First-principles data

amorphous SiO2 with 2.1 OSiMe3 and 2.1 OH per nm², etch step (*O)3Si(OH) + HF(g) + HF(g) → (*O)2SiF(OH) + *OH + HF(g) (HF breaking the Si-O back bond, with a second HF as the proton's relay), at the Si that starts bonded to O at 1.60, O at 1.61, O at 1.62 and O at 1.65 Å, whose 1.60 Å bond breaks, 1.45 nm² cell | HSE06-D3(BJ)//r²SCAN+rVV10 (remark: one patch of a glass that a learned potential made; one site of one small amorphous model) | theoretical E_gap (thin slab, incl. surface states, before reaction) 6.50 eV | highest occupied level of the slab relative to the vacuum level before reaction -7.68 eV | LUMO level of the slab before the etch step (E_vac = 0) -1.18 eV | theoretical HOMO–LUMO gap of the thin slab after the step (including surface states, any gaseous product removed) 6.45 eV | E_HOMO − E_vac of the slab (after the step, any gaseous product desorbed) -7.59 eV | lowest unoccupied energy level of the slab relative to vacuum after the reaction step and removal of any gaseous product -1.13 eV